monoclinic SnSi2O6 (space group C2), biaxially strained by -2.4% in the (010) plane; rigid-ion Morse (force field) (remark: doubtful: it relaxed to a cell whose proportions differ from the given one's by over 8%); strain energy per atom: 3.852 meV/atom; mean in-plane normal stress in the tension-positive convention: -1.814 GPa
rhombohedral Mg2SnSiO6 (space group R3), -3% strain applied along the [0001] axis; MACE-MPA-0 (machine-learned potential); strain energy per atom: 7.259 meV/atom; uniaxial stress (tension positive): -7.583 GPa
θ-Al2O3 (space group C2/m), +1.6% strain applied along the [010] axis; rigid-ion Morse (force field); strain energy per atom: 2.128 meV/atom; uniaxial stress (tension positive): 4.648 GPa
tetragonal LiAsCr4O8 (space group I-4m2), biaxially strained by +1% in the (001) plane; PET-OMat-S (machine-learned potential) (remark: doubtful); strain energy per atom: 1.493 meV/atom; mean in-plane normal stress in the tension-positive convention: 2.064 GPa
rhombohedral MgNiFe4O8 (space group R3m), +3.38% shear deformation between [11-20] and [0001]; rigid-ion Morse (force field); strain energy per atom: 1.977 meV/atom; tangential stress: 1.848 GPa
tetragonal CdFe2O4 (space group I4_1/amd), +1.5% shear deformation between [110] and [001]; PET-OMat-S (machine-learned potential) (remark: doubtful); strain energy per atom: 0.550 meV/atom; tangential stress: 1.011 GPa
monoclinic GeSi7 (space group C2/m), biaxially strained by +1.5% in the (010) plane; Tersoff (force field); strain energy per atom: 5.502 meV/atom; mean in-plane normal stress in the tension-positive convention: 2.821 GPa
orthorhombic BaPbZr2O6 (space group Pmm2), biaxially strained by +3% in the (100) plane, cell otherwise fixed; PBEsol; strain energy per atom: 22.91 meV/atom; mean in-plane normal stress in the tension-positive convention: 7.694 GPa
orthorhombic Sr2HfTiO6 (space group Pmm2), -1% strain applied along the [010] axis; PBEsol; strain energy per atom: 1.212 meV/atom; uniaxial stress (tension positive): -2.837 GPa
rhombohedral Ti2Si3C5 (space group R3m), biaxially strained by +3% in the (0001) plane, cell otherwise fixed; PBE; strain energy per atom: 27.61 meV/atom; mean in-plane normal stress in the tension-positive convention: 12.05 GPa
orthorhombic TiHfO4 (space group Cmmm), biaxially strained by +1.6% in the (001) plane, cell otherwise fixed; SevenNet-l3i5 (machine-learned potential); strain energy per atom: 7.998 meV/atom; mean in-plane normal stress in the tension-positive convention: 6.553 GPa
Ge2Si4C (space group Cm), -1% biaxial strain in the (010) plane; PET-OMAD-S (machine-learned potential); strain energy per atom: 2.241 meV/atom; mean in-plane normal stress in the tension-positive convention: -2.111 GPa
HfZrSn2Se8, atomically thin sheet, +1.2% uniaxial strain along the shortest lattice vector; PBEsol; strain energy per atom: 1.169 meV/atom; σ2D (uniaxial, tensile positive): 0.755 N/m
tetragonal Sr2HfZrO6 (space group P4/mcc), biaxially strained by +0.75% in the (001) plane; PBE; strain energy per atom: 1.263 meV/atom; mean in-plane normal stress in the tension-positive convention: 2.054 GPa
InH2F (space group P4/mmm), +0.75% uniaxial strain along [001]; PET-OMat-S (machine-learned potential); strain energy per atom: 0.590 meV/atom; uniaxial stress (tension positive): 1.574 GPa
rhombohedral VW2N3 (space group R32), biaxially strained by -1.2% in the (0001) plane; PET-OMat-S (machine-learned potential); strain energy per atom: 6.403 meV/atom; mean in-plane normal stress in the tension-positive convention: -8.838 GPa
TiTaCoAl3 (space group Amm2), +0.75% biaxial strain in the (010) plane; PET-OMat-S (machine-learned potential); strain energy per atom: 0.839 meV/atom; mean in-plane normal stress in the tension-positive convention: 1.245 GPa
CdI2-type MgI2 (space group P-3m1), biaxially strained by -1.6% in the (0001) plane; optB88-vdW; strain energy per atom: 3.221 meV/atom; mean in-plane normal stress in the tension-positive convention: -0.971 GPa
SnSi3 (space group P-4m2), -1.5% biaxial strain in the (001) plane; PET-OMat-S (machine-learned potential); strain energy per atom: 3.763 meV/atom; mean in-plane normal stress in the tension-positive convention: -1.752 GPa
monoclinic Hf4CoCu (space group C2/m), [010] axis strained by +1.5%, remaining dimensions unchanged; MACE-MPA-0 (machine-learned potential); strain energy per atom: 2.557 meV/atom; uniaxial stress (tension positive): 2.972 GPa
orthorhombic BaSrZr2O6 (space group Cmcm), biaxially strained by -1.6% in the (001) plane; rigid-ion Morse (force field); strain energy per atom: 8.282 meV/atom; mean in-plane normal stress in the tension-positive convention: -5.758 GPa
tetragonal WGeSi (space group I4mm), biaxially strained by -3% in the (001) plane, cell otherwise fixed; PET-OMat-S (machine-learned potential); strain energy per atom: 42.31 meV/atom; mean in-plane normal stress in the tension-positive convention: -16.60 GPa
monoclinic ScCu2AlO4 (space group C2/m), +4.5% shear deformation between [010] and [100]; PBEsol; strain energy per atom: 1.893 meV/atom; tangential stress: 1.199 GPa
HfSn2S5Se, sheet, +2.4% biaxial strain in its plane; PET-OMat-S (machine-learned potential); strain energy per atom: 10.80 meV/atom; mean in-plane stress (σxx + σyy)/2 (negative in compression): 1.720 N/m